Simulation summary

Compound; Space group; System; Method; Remark; Result
Rb2PtAs2(110) surface; #63; terminated by Rb over As and Rb; r2SCAN+rVV10; The ionisation energy lies outside the usual range, so it may be wrong; "depth of empty surface states below the conduction band minimum 0.13 eV; directionally averaged tensile surface stress 0.2 N/m"
V7Ge(101) surface; #139; terminated by a half layer of Ge over V; DFT (r2SCAN); -; surface energy σ 2.47 J/m²
Cu2GaAlTe4; #82; missing Al atom; r2SCAN+rVV10 with HSE06 band edges; -; "(0/-1) acceptor level above the valence band 0.06 eV; (0/-1) acceptor level below the conduction band 1.52 eV; (-1/-2) double acceptor level above the valence band 0.39 eV; (-1/-2) double acceptor level below the conduction band 1.20 eV; (-2/-3) triple acceptor level above the valence band 0.73 eV; (-2/-3) triple acceptor level below the conduction band 0.86 eV"
spinel ZnSc2S4; -; Sc self-interstitial; r2SCAN with HSE06 band edges; further charges may be stable; "unpaired-electron count n_unp at a net charge of +3 0.00; unpaired-electron count n_unp at a net charge of +2 1; unpaired-electron count n_unp at a net charge of +1 0.00"